DFT results

Q: What does r2SCAN+rVV10 give for commensurate CDW 1T-TaSe2 (P-1)?
A: The mean atoms-in-molecules (AIM) basin volume for Ta is 13.6 Å3 and the mean atoms-in-molecules (AIM) basin volume for Se is 26.7 Å3.

Q: What does r2SCAN+rVV10 give for SrPtBi2 (Cmmm)?
A: The CIE L* is 74, the CIELAB a* (+ red, − green) is -1, the b* is 4 and the metric chroma C*ab is 5.

Q: What does r2SCAN+rVV10 give for monoclinic Eu(OH)2I (P21/m)?
A: The atomic volume is 14.8 Å³/atom.

Task: estimate the r²SCAN result for Au6InSn (I4/mmm).
Answer: Sn 5s orbital occupancy per atom 1.7, DOS-weighted average of E − EF over occupied Sn 5s states -6.94 eV, Sn 5p orbital occupancy per atom 2.6 and DOS-weighted average of E − EF over occupied Sn 5p states -4.25 eV

Task: estimate the r²SCAN result for tetragonal HfZr5Zn4 (P4/mmm).
Answer: Fermi-level DOS projected onto Hf 5d orbitals (per eV per Hf atom) 0.80, Fermi-level DOS projected onto Zr 4d orbitals (per eV per Zr atom) 0.72 and Fermi-level DOS projected onto Zn 3d orbitals (per eV per Zn atom) 0.008

Q: What does r²SCAN give for Sr6Au(CN2)2N3 (P21212)?
A: The elastic constant C11 is 133 GPa, the elastic constant C12 is 47.3 GPa, the elastic constant C13 is 37.5 GPa, the elastic constant C22 is 103 GPa, the elastic constant C23 is 32.7 GPa and the elastic constant C33 is 102 GPa.

Q: What does r2SCAN+U give for tetragonal K2NiPuO6 (I4/mmm)?
A: The magnitude of e²qQ/h at the Ni site is 15.2 MHz and the Ni NQR frequency ν_NQR (highest line) is 7.62 MHz.

Q: What does r²SCAN give for monoclinic Ti4MoBi (C2/m)?
A: The elastic constant C44 is 90.1 GPa, the elastic constant C55 is 60.9 GPa, the elastic constant C66 is 80.5 GPa, the elastic constant C15 is -7.5 GPa, the elastic constant C25 is 2.6 GPa and the elastic constant C35 is 19.6 GPa.

Q: What does HSE06 give for KNa2NiO2 (I4/mmm)?
A: The computed electronic band gap is 2.96 eV.

Task: estimate the r²SCAN result for Cs2BaPbF6 (Fm-3m).
Answer: energy above the ground-state hull 56 meV atom⁻¹, cohesive energy (E_coh) 4.27 eV atom⁻¹, mass density 4.97 g/cm³ and ΔEf with SOC -3.088 eV atom⁻¹

Task: estimate the r²SCAN result for orthorhombic Ga2SnS4 (Cccm).
Answer: Sn 5s orbital occupancy per atom 1.9, normalized first moment of the occupied Sn 5s projected density of states about the VBM -5.32 eV, Sn 5p orbital occupancy per atom 1.4, Ga 4s orbital occupancy per atom 0.9, normalized first moment of the occupied Ga 4s projected density of states about the VBM -7.65 eV and Ga 4p orbital occupancy per atom 1.7

Task: estimate the r²SCAN result for cubic LiPaNi4 (F-43m).
Answer: imaginary dielectric function ε2 (interband only) at 0.5 eV 125, imaginary dielectric function ε2 (interband only) at 0.75 eV 55, imaginary dielectric function ε2 (interband only) at 1 eV 37, imaginary dielectric function ε2 (interband only) at 1.25 eV 23, imaginary dielectric function ε2 (interband only) at 1.5 eV 37 and imaginary dielectric function ε2 (interband only) at 2 eV 24